DFT results

| formula | symmetry | method | calculated band gap E<sub>g</sub> [eV] |
|---|---|---|---|
| Al<sub>5</sub>In<sub>2</sub>Sb<sub>7</sub> | R3m, No. 160 | GW (G0W0@r2SCAN) | 1.3 |